Computed values

Crystal  Case  Theory  Remark  Result
Ru(10-10) slab, initially bare, with S surface coverage of 1.1 atoms per square nanometre  reaction 1/2 S2(g) → S(surface), 0.92 nm² slab cell  RPBE//r2SCAN+rVV10  r2SCAN+rVV10 missed its lab check; r2SCAN+rVV10's magnetism here may be an artefact  mean differential reaction energy over the range from zero to this coverage -3.02 eV
4H-SiC(000-1), with one H on each top C atom, after adsorbing 2.0 O per nm²  reaction H2O(g) → O(surface) + H2(g), 0.98 nm² cell  RPBE//r2SCAN+rVV10  r2SCAN+rVV10 missed its lab check on metals; a rebuilt layer, which a real surface needn't reach; on the hexagonally stacked one of this polytype's two terraces  mean differential reaction energy over the range from zero to this coverage 0.67 eV
(2×1) O/W(110) surface (1/2 ML O in 3-fold hollows) with an additional 14.2 adsorbed Cl per nm²  reaction 1/2 Cl2(g) → Cl(surface), 1.13 nm² slab cell  RPBE//r2SCAN+rVV10  r2SCAN+rVV10 missed its lab check; a rebuilt layer, which a real surface needn't reach  mean differential reaction energy over the range from zero to this coverage -1.01 eV; average reaction energy from 10.6 per nm² to this coverage -0.77 eV
initially bare GaN(10-10), after replacing 2 N by 3 O at 1.0 places per nm²  reaction 2 N(surface) + 3 H2O(g) → 3 O(surface) + 2 NH3(g), 0.99 nm² cell  HSE06//r2SCAN+rVV10  not checked against measurements  mean differential reaction energy over the range from zero to this coverage -2.80 eV
initially clean NiSi(010) (Pnma setting, b the shortest axis) after adsorption of 0.9 O/nm²  reaction H2O(g) → O(surface) + H2(g), 1.13 nm² slab cell  rev-vdW-DF2//r2SCAN+rVV10  not checked against measurements; a rebuilt layer, which a real surface needn't reach; the starting surface has a lower form  mean differential reaction energy over the range from zero to this coverage -1.11 eV
dimerized Ge(100)-(2×1) surface with one H per dimer atom, after 6.3 O/nm² are adsorbed  reaction H2O(g) → O(surface) + H2(g), 1.28 nm² slab cell  r2SCAN+rVV10  this method missed its lab check on metals; a rebuilt layer, which a real surface needn't reach  mean differential reaction energy over the range from zero to this coverage -0.22 eV
Rh(111) slab, initially bare, with S surface coverage of 12.1 atoms per square nanometre  reaction H2S(g) → S(surface) + H2(g), 0.75 nm² slab cell  r2SCAN+rVV10  this method missed its lab check; a rebuilt layer, which a real surface needn't reach; r2SCAN+rVV10's magnetism here may be an artefact  mean differential reaction energy over the range from zero to this coverage -1.43 eV
Si(100)-(2×1):Br (one Br on each dimer atom) with 6.8 Br per nm² replaced by F  reaction Br(surface) + HF(g) → F(surface) + HBr(g), 1.18 nm² slab cell  (RPA+rSE)@PBEsol//r2SCAN+rVV10  r2SCAN+rVV10 missed its lab check on metals  mean differential reaction energy over the range from zero to this coverage -0.19 eV
Pd(111) slab, initially bare, with F surface coverage of 5.1 atoms per square nanometre  reaction HF(g) → F(surface) + 1/2 H2(g), 0.79 nm² slab cell  rev-vdW-DF2//r2SCAN+rVV10  r2SCAN+rVV10 missed its lab check; its electronic state is in doubt; r2SCAN+rVV10's magnetism here may be an artefact  mean differential reaction energy over the range from zero to this coverage 0.59 eV
Au(100) slab, initially bare, with H surface coverage of 8.9 atoms per square nanometre  reaction 1/2 H2(g) → H(surface), 1.34 nm² slab cell  r2SCAN+rVV10  this method missed its lab check  mean differential reaction energy over the range from zero to this coverage 0.03 eV; average reaction energy from 5.9 per nm² to this coverage 0.11 eV
N-covered (3.8 per nm²) rearranged C54-TiSi2(001), starting from the bare surface  reaction 1/2 N2(g) → N(surface), 1.57 nm² slab cell  r2SCAN+rVV10  not checked against measurements; a rebuilt layer, which a real surface needn't reach  mean differential reaction energy over the range from zero to this coverage -1.72 eV; average reaction energy from 0.6 per nm² to this coverage -1.71 eV
tetragonal SrTiO3(001) surface with SrO termination, bare to begin with, plus 14.9 adsorbed HCl per nm²  reaction HCl(g) → HCl(surface, split or whole), 1.21 nm² slab cell  rev-vdW-DF2//r2SCAN+rVV10  not checked against measurements; a lower structure may exist; a rebuilt layer, which a real surface needn't reach  mean differential reaction energy over the range from zero to this coverage -1.37 eV; average reaction energy from 9.9 per nm² to this coverage -0.90 eV
Ag(111) slab, initially bare, with N surface coverage of 3.5 atoms per square nanometre  reaction 1/2 N2(g) → N(surface), 0.86 nm² slab cell  RPBE//r2SCAN+rVV10  r2SCAN+rVV10 missed its lab check; a rebuilt layer, which a real surface needn't reach  mean differential reaction energy over the range from zero to this coverage 3.22 eV; average reaction energy from 1.2 per nm² to this coverage 3.17 eV
pristine p(2×2)-reconstructed Si0.5Ge0.5(100) slab with tilted dimers after O adsorption at 9.8 per nm²  reaction H2O(g) → O(surface) + H2(g), 1.23 nm² slab cell  HSE06//r2SCAN+rVV10  r2SCAN+rVV10 missed its lab check on metals; a rebuilt layer, which a real surface needn't reach; one random arrangement of the alloy  mean differential reaction energy over the range from zero to this coverage -1.39 eV
TiN(100) + 1.4 I/nm² (adsorbed on the bare surface)  reaction I(g) → I(surface), 0.71 nm² slab cell  RPBE//r2SCAN+rVV10  not checked against measurements  mean differential reaction energy over the range from zero to this coverage -2.48 eV
initially bare monoclinic WO3(001), after adsorbing 3.7 HCl per nm²  reaction HCl(g) → HCl(surface, split or whole), 1.08 nm² cell  rev-vdW-DF2//r2SCAN+rVV10  not checked against measurements  mean differential reaction energy over the range from zero to this coverage -0.75 eV; average reaction energy from 2.8 per nm² to this coverage -0.74 eV
ZrN(100), starting from the clean surface, with 2.4 N per nm² each exchanged for 2 O  reaction N(surface) + O2(g) → 2 O(surface) + 1/2 N2(g), 0.84 nm² slab cell  RPBE//r2SCAN+rVV10  not checked against measurements; a rebuilt layer, which a real surface needn't reach  mean differential reaction energy over the range from zero to this coverage -5.51 eV